DFT results

Q: What does HISS give for an undercoordinated C site (three Si neighbors, one dangling bond) to which F has been added near the boundary between Al2O3 and 4H-SiC(0001) (4H-SiC(000-1) C-face/Al2O3, interface no. 2, 1.0 Å on the semiconductor side) (remark: one site in one model; a lower structure may be missing; the passivant doesn't stay bonded at the defect; the defect moves or rebonds away from this site; the same calculation in HSE06 missed its lab check)?
A: The position of the 0/-1 charge transition level relative to the valence-band maximum of 4H-SiC is 1.10 eV and the position of the -1/-2 charge transition level relative to the valence-band maximum of 4H-SiC is 1.61 eV.

Q: What does hybrid DFT (HSE06) give for H interstitial (H_i) near the interface, nitrided SiO2 on 4H-SiC polar faces (4.9 Å into the 4H-SiC from interface 1, the Si face, (0001), of 4H-SiC against nitrided SiO2, bonded to 1 C + 1 Si at charge +1, bonded to 2 Si at charge -1) (remark: one site in one model; a metastable level; its depth differs with its charge; this method missed its lab check)?
A: The position of the 0/-1 charge transition level relative to the valence-band maximum of 4H-SiC is 1.17 eV, the 0/-1 transition level below the CBM of 4H-SiC is 1.96 eV, the thermodynamic transition level ε(0/-1) relative to the valence band maximum of amorphous SiO2 is 3.68 eV and the trap depth below the conduction band of amorphous SiO2, 0/-1 transition is 3.80 eV.